We ran vdW-DF2 on a neutral Si vacancy (next to 6 Ni, 1 Ru and 6 Si) in RuNi3Si4 (space group R3) (32-atom cell, from the pure elements) (remark: doubtful: it includes the strain energy of another functional's geometry) and found that its ΔE_f is -1.54 eV. When a Zn dopant on a Ge site (Zn_Ge) in cubic ordered V₃Sn₀.₅Ge₀.₅ (space group Pm-3, No. 200) (1 in every 4 substituted) is calculated with vdW-DF3-opt1 (remark: doubtful: it includes the strain energy of another functional's geometry), the substitutional energy is 1.80 eV. We ran HSE06+D3(BJ) on monoclinic aluminum monotelluride (space group C2/m, No. 12) and found that its theoretical band-gap energy is 1.27 eV. When neutral interstitial Cd (Cdᵢ) in monoclinic Cd₂Zn₄S₅Se (space group Cm, No. 8) (relative to the pure elements, supercell of 36 atoms) is calculated with DFT-r2SCAN, the ΔE_f is 3.47 eV.